(-111)-oriented monoclinic HfO2 after surface hydroxylation (2.3 × 10¹⁴ terminal and 2.3 × 10¹⁴ bridging OH groups/cm²), surface Hf atom (bonded to 6 O, and to S of the adsorbate; 1.6 Å below the adsorbate-free surface's top heavy atom) beside reacted COS (turned into CHO2S (with OH from the slab, on Hf)), coverage = 0.76/nm2
functional: r²SCAN ΔSCF on r²SCAN+rVV10 geometries
remark: its lab check passed, but had no case like this; other products may be lower; less sure for a transition metal in a compound
hafnium 4f7/2 core-electron binding energy shift (ΔCEBE) from the same level in the substrate: 0.17 eV
Hf 4f7/2 BE shift from the substrate line (initial-state part only): 0.14 eV
final-state contribution to the Hf 4f7/2 core-level shift relative to the substrate peak: 0.03 eV